Calculated properties

Task: estimate the HSE result for Li2Au2SeS (space group C2/m) (-0.5% biaxial strain in the (010) plane).
Answer: volume 24 Å³/atom

Q: What does PBEsol+U give for Ag2TiF6 (silver hexafluorotitanate) (space group P-31m, No. 162)?
A: The volume is 14 Å³/atom.